Calculated properties

DFT (PBEsol) gives cubic gallium antimonate (GaSbO4) (F-43m, no. 216) a frequency of the lowest Γ-point optical mode (negative values denote imaginary frequencies) of -136.0 cm-1, an average high-frequency dielectric constant of 2.604, a long-wavelength index of refraction (isotropic average) of 1.614 and an optical birefringence (extraordinary minus ordinary) of 0.000.